Q: What does ωB97M-V/SMD//B3LYP-D4 give for the aqueous cleavage of the Si-O bond of Si(OH)2F-OSi(OH)3 (a cluster model of SiO2) by NH2O⁻ (3 further explicit waters, etchant at 1 mol/L, associative path) (remark: this method missed its lab check)?
A: The free energy of the pre-reaction complex with respect to the isolated reactants at 25 °C is -42.5 kJ mol⁻¹, the ΔG$_{TS1}$ referenced to the separate reactants (Si–O bond making and H transfer, T = 25 °C) is -19.9 kJ mol⁻¹, the relative Gibbs energy of the intermediate adduct (25 °C, separated reactants taken as zero) is -44.3 kJ mol⁻¹, the free energy of the second transition state (Si–O bond breaking) relative to the isolated reactants at 25 °C is 11.0 kJ mol⁻¹ and the Gibbs free energy change from the separated reactants to the product complex at 25 °C is -23.7 kJ mol⁻¹.

Task: estimate the PBE0-D3(BJ)/SMD//B3LYP-D4 result for the aqueous cleavage of the Ge-N bond of Ge(OH)3-NH2 (a cluster model of the oxidised surface of a nitride of Ge) by HF (3 further explicit waters, etchant at 1 mol/L, associative path) (remark: this method missed its lab check).
Answer: free energy of the pre-reaction complex with respect to the isolated reactants at 25 °C -5.9 kJ mol⁻¹, first transition-state free energy referenced to the reactants at infinite separation (germanium–fluorine bond formation, 25 °C) 10.3 kJ mol⁻¹, relative Gibbs energy of the intermediate adduct (25 °C, separated reactants taken as zero) -39.4 kJ mol⁻¹ and Gibbs free energy change from the separated reactants to the product complex at 25 °C -41.2 kJ mol⁻¹

Task: estimate the ωB97M-V/C-PCM//B3LYP-D4 result for the aqueous cleavage of the Si-O bond of Si(OH)2-O in the ring Si(OH)2O(SiH2O)4 (a cluster model of SiO2) by OH⁻ (3 additional explicit H₂O, etchant at 1 mol L⁻¹, associative reaction path) (remark: this method missed its lab check).
Answer: free energy of the pre-reaction complex with respect to the isolated reactants at 25 °C -27.3 kJ mol⁻¹, ΔG$_{TS1}$ referenced to the separate reactants (Si–O bond making and H transfer, T = 25 °C) 29.6 kJ mol⁻¹, relative Gibbs energy of the intermediate adduct (25 °C, separated reactants taken as zero) -11.9 kJ mol⁻¹, free energy of the second transition state (Si–O bond breaking) relative to the isolated reactants at 25 °C 17.2 kJ mol⁻¹ and Gibbs free energy change from the separated reactants to the product complex at 25 °C -33.3 kJ mol⁻¹

Task: estimate the ωB97M-V/SMD//B3LYP-D4 result for the aqueous-phase Si-Si bond-breaking reaction of HF with Si(GeH$_{3}$)(SiH$_{3}$)(OH)-SiH$_{3}$ (a model compound for SiGe) (3 additional explicit H₂O, etchant at 1 mol L⁻¹, associative reaction path) (remark: this method missed its lab check).
Answer: free energy of the pre-reaction complex with respect to the isolated reactants at 25 °C 20.3 kJ mol⁻¹, first transition-state Gibbs energy referenced to infinitely separated reactants (silicon–fluorine bond formation and 2 hydrogen transfers, 25 °C) 55.8 kJ mol⁻¹, relative Gibbs energy of the intermediate adduct (25 °C, separated reactants taken as zero) 48.7 kJ mol⁻¹, G(TS2) − G(separated reactants) for Si–Si breaking with 2 H transfers at 25 °C 90.4 kJ mol⁻¹ and Gibbs free energy change from the separated reactants to the product complex at 25 °C -87.6 kJ mol⁻¹

Q: What does ωB97M-V/C-PCM//B3LYP-D4 give for the cleavage of the Si–N bond of the silicon nitride cluster model Si(NH$_{2}$)$_{2}$(OH)-NHSiH$_{3}$ by H$_{2}$SO$_{4}$ in aqueous solution (3 additional explicit water molecules, 1 M preassociated etchant, associative pathway) (remark: this method missed its lab check)?
A: The free energy of the pre-reaction complex with respect to the isolated reactants at 25 °C is -32.3 kJ mol⁻¹, the ΔG$_{TS1}$ referenced to the separate reactants (Si–O bond making and H transfer, T = 25 °C) is -23.6 kJ mol⁻¹, the ΔG of the first intermediate (adduct) vs. separated reactants at 25 °C is -86.7 kJ mol⁻¹, the Gibbs energy at 25 °C of the second transition state, where the silicon–oxygen bond forms, referenced to infinitely separated reactants is -65.5 kJ mol⁻¹, the ΔG of the second intermediate vs. separated reactants (adduct, 25 °C) is -77.5 kJ mol⁻¹ and the Gibbs energy of the third activated complex (breaking of the Si-O bond and transfer of H) minus that of the separated reactants at 25 °C is -71.1 kJ mol⁻¹.

Task: estimate the ωB97M-V/SMD//B3LYP-D4 result for the aqueous cleavage of the Si-O bond of Si(C3H7)(OH)2-OSiH3 (a cluster model of a low-k film or a silane's monolayer) by HF with H3O⁺ (3 additional explicit water molecules, 1 M preassociated etchant, associative pathway) (remark: this method missed its lab check).
Answer: free energy of the pre-reaction complex with respect to the isolated reactants at 25 °C 20.3 kJ mol⁻¹, first transition-state Gibbs energy referenced to infinitely separated reactants (silicon–fluorine bond formation and 3 hydrogen transfers, 25 °C) 67.7 kJ mol⁻¹, ΔG of the first intermediate (adduct) vs. separated reactants at 25 °C 26.1 kJ mol⁻¹, TS2 free energy vs. free reactants (2 H transfers, 25 °C) 52.5 kJ mol⁻¹, ΔG of the second intermediate vs. separated reactants (adduct, 25 °C) 49.0 kJ mol⁻¹ and Gibbs free energy change from the separated reactants to the product complex at 25 °C 4.3 kJ mol⁻¹

Task: estimate the ωB97M-V/C-PCM//B3LYP-D4 result for aqueous Si–N cleavage of the Si(NHSiH$_{3}$)(NH$_{2}$)$_{2}$-NH$_{2}$ cluster model of SiN_x with water as the reactant and H$_{3}$PO$_{4}$ as the promoter (3 additional explicit H₂O, etchant at 1 mol L⁻¹, associative reaction path) (remark: this method missed its lab check).
Answer: free energy of the pre-reaction complex with respect to the isolated reactants at 25 °C -4.9 kJ mol⁻¹, first transition-state free energy referenced to the reactants at infinite separation (silicon–oxygen bond formation, 25 °C) 21.7 kJ mol⁻¹, ΔG of the first intermediate (adduct) vs. separated reactants at 25 °C 2.3 kJ mol⁻¹, ΔG of the second intermediate vs. separated reactants (adduct, 25 °C) -41.3 kJ mol⁻¹, ΔG‡ for Si-N bond cleavage via TS3 measured from the separated reactants at 25 °C -21.3 kJ mol⁻¹ and Gibbs free energy change from the separated reactants to the product complex at 25 °C -52.6 kJ mol⁻¹

Task: estimate the ωB97M-V/C-PCM//B3LYP-D4 result for the wet-etch reaction in which aqueous OH⁻ breaks the Si-Si bond of silicon modeled as a SiH$_{2}$(OH)-SiH$_{2}$OH cluster (3 additional explicit H₂O, etchant at 1 mol L⁻¹, associative reaction path) (remark: this method missed its lab check).
Answer: free energy of the pre-reaction complex with respect to the isolated reactants at 25 °C -23.5 kJ mol⁻¹, ΔG$_{TS1}$ referenced to the separate reactants (Si–O bond making and H transfer, T = 25 °C) 13.0 kJ mol⁻¹, ΔG of the first intermediate (adduct) vs. separated reactants at 25 °C 3.4 kJ mol⁻¹, Gibbs energy change from the separated reactants to transition state 2 (Si–Si bond scission) at 25 °C 17.0 kJ mol⁻¹, relative Gibbs energy ΔG of INT2 (bond cleaved, incoming group bound to the central atom, 25 °C, separated reactants as zero) -15.2 kJ mol⁻¹ and G$_{rel}$ of the 3rd TS (H transfer, T = 25 °C, zero at separated reactants) -8.6 kJ mol⁻¹